Task: estimate the GGA-PBEsol result for ScIn3O6 (R3) (+3% biaxial strain in the (0001) plane).
Answer: calculated min. direct gap 1.955 eV

Task: estimate the GGA-PBEsol result for AuCd (#187) (remark: doubtful).
Answer: average electron speed at the Fermi level 11.64 10⁵ m/s

Q: What does GGA-PBEsol give for skutterudite cobalt triphosphide (biaxial ε∥ = +0.75%, (111) plane) (remark: doubtful)?
A: The density of electronic states g(E) within roughly 0.4 eV on either side of the Fermi level is 0.059 states/eV per atom.

Task: estimate the SevenNet-l3i5+D3(BJ) (machine-learned potential) result for BaPbTi2O6 (#99).
Answer: average volume per atom 12.9 A^3/atom

Q: What does GGA-PBE give for a two-dimensional crystal of NbMoTe4 (biaxially strained in plane by +1%) (remark: doubtful)?
A: The density of electronic states g(E) within roughly 0.2 eV on either side of the Fermi level is 0.402 states/eV per atom.

Task: estimate the GW (G0W0 from PBE) result for wurtzite CdSe (P63mc) (+2% uniaxial strain along [0001]).
Answer: calculated min. direct gap 1.220 eV
Experiment gives unstrained CdSe (P63mc) a band gap of 1.8 eV (0 K).

Q: What does r2SCAN meta-GGA give for LiCdH2 (#123) (5 GPa)?
A: The unit-cell edge length a is 3.849 angstrom, the c-axis length is 2.905 angstrom, the density ρ is 4.682 g/cm^3, the average nearest-neighbor distance is 2.046 angstrom, the shortest Cd nearest-neighbour distance is 1.925 angstrom and the longest Cd–X distance (X = first-shell neighbor) is 1.925 angstrom.

Q: What does PBE+U give for Be2CoO3F (R-3c)?
A: The total magnetic moment per atom is 0.57 Bohr magnetons per atom.

Q: What does GGA-PBE give for GaSc2AlB2N6 (#8) (+2% [100] uniaxial strain)?
A: The unit-cell edge length a is 10.81 angstrom, the b-axis lattice constant is 2.973 angstrom, the c-axis length is 8.060 angstrom, the density ρ is 3.806 g/cm^3, the average nearest-neighbor distance is 1.739 angstrom and the shortest Sc nearest-neighbour distance is 2.028 angstrom.

Q: What does GGA-PBEsol give for Sn2Ge5Si (#156)?
A: The density of electronic states g(E) within roughly 0.2 eV on either side of the Fermi level is 0.120 states/eV per atom.

Q: What does GW (G0W0 from PBEsol) give for tetragonal germanium oxide (strained +4.5% in shear between [100] and [001])?
A: The calculated energy gap is 3.66 eV.
As measured, unstrained GeO2 (rutile, P42/mnm) has a band gap of 4.6 eV.

Task: estimate the GW (G0W0 from PBEsol) result for zuktamrurite (iron diphosphide).
Answer: calculated energy gap 0.49 eV
Experimentally, FeP2 (Pnnm) has a band gap of 0.4 eV (C18).

Q: What does GW (G0W0 from PBE) give for Cu2Ga2S3Se (#5)?
A: The calculated min. direct gap is 1.069 eV.
When CuGaS1.5Se0.5 (alloy, I-42d) is measured, the optical gap is 2.14 eV (absorption).

Q: What does r2SCAN+rVV10 give for RuRhCo2 (#65) (biaxial ε∥ = +1.6%, (001) plane) (remark: doubtful)?
A: The ΔE vs. the undeformed cell is 7.108 meV atom⁻¹ and the average in-plane stress (tensile positive) is 5.644 GPa.

Task: estimate the GGA-PBE result for Mg4SSeTe2 (#6) (1.5 GPa).
Answer: me* 0.21 m0

Task: estimate the GGA-PBE result for NiAg (#166) (+0.5% [0001] uniaxial strain).
Answer: calculated energy gap 0.00 eV

Task: estimate the GGA-PBE result for Hf4CoCu (#12) (+1.5% [010] uniaxial strain).
Answer: longest Cu–X distance (X = first-shell neighbor) 3.228 angstrom and average lateral strain -0.497 %

Q: What does GGA-PBE give for MnCoSn (#194)?
A: The density of electronic states g(E) within roughly 0.2 eV on either side of the Fermi level is 0.766 states/eV per atom, the near-EF spin polarization is -19.03 % and the maximum local spin moment is 2.946 Bohr magnetons.

Task: estimate the MACE-MPA-0 (machine-learned potential) result for MnNiB2P2 (Pm) (-1.2% biaxial strain in the (010) plane).
Answer: average volume per atom 10.4 A^3/atom

Q: What does mBJ give for HfZrN2O (#8) (biaxial ε∥ = +1.5%, (010) plane)?
A: The me* is 2.27 m0.

Task: estimate the PET-OMAD-S+D3(BJ) (machine-learned potential) result for 1T-SnSe2 (P-3m1) (-1.2% biaxial strain in the (0001) plane).
Answer: ΔE vs. the undeformed cell 1.879 meV atom⁻¹ and average in-plane stress (tensile positive) -1.082 GPa

Task: estimate the r2SCAN meta-GGA result for LaIn3 (#221).
Answer: density of electronic states g(E) within roughly 0.2 eV on either side of the Fermi level 0.501 states/eV per atom, G_VRH 30.72 GPa, Hill-averaged Young's modulus 77.65 GPa, stiffness matrix element C11 92.72 GPa, stiffness matrix element C12 35.83 GPa and stiffness matrix element C44 32.34 GPa

Q: What does GGA-PBE give for zincite (zinc(II) oxide) (+1.2% [0001] uniaxial strain)?
A: The ΔE vs. the undeformed cell is 0.741 meV atom⁻¹ and the axial stress under uniaxial loading (tensile positive) is 1.739 GPa.

Task: estimate the HSE06 hybrid DFT result for ScPb2TaO6 (#38) (biaxial ε∥ = +2.4%, (010) plane).
Answer: calculated min. direct gap 4.093 eV

Task: estimate the HSE06 hybrid DFT result for a two-dimensional crystal of Bi2Te2S.
Answer: calculated energy gap 1.48 eV

Task: estimate the MACE-MPA-0 (machine-learned potential) result for Hf3Cr2Al3 (#193).
Answer: min. optical phonon freq. at Γ (imag. as negative) -65.69 cm^-1

Task: estimate the GGA-PBE result for NbW2Mo2 (Fmmm).
Answer: longest W–X distance (X = first-shell neighbor) 3.248 angstrom

Task: estimate the SevenNet-l3i5 (machine-learned potential) result for Mn2Fe4HgGe (R-3m) (remark: not the ground state; doubtful: it relaxed to a cell whose proportions differ from the given one's by over 8%).
Answer: stiffness matrix element C44 57.36 GPa, isotropic Poisson ratio (VRH) 0.398, isotropic aggregate VP 4.630 km s⁻¹, transverse sound velocity vt of the polycrystalline aggregate 1.903 km s⁻¹ and elastic-constant Debye temperature TD 272.4 K

Task: estimate the GGA-PBE result for CsSrBr3 (cesium strontium bromide) (#1).
Answer: me* 0.37 m0

Task: estimate the PBE+D3(BJ) result for LiBiI4 (#74) (+1% biaxial strain parallel to (001), zero out-of-plane strain) (remark: doubtful).
Answer: direction-averaged hole mass mh (harmonic mean) 0.830 m0

Q: What does GGA-PBE give for Sc2TiAlO6 (P4/mmm)?
A: The average volume per atom is 10.6 A^3/atom.

Task: estimate the GGA-PBE result for MnFeAs2O6 (Cm).
Answer: density of electronic states g(E) within roughly 0.2 eV on either side of the Fermi level 0.318 states/eV per atom, near-EF spin polarization -53.09 % and maximum local spin moment 3.848 Bohr magnetons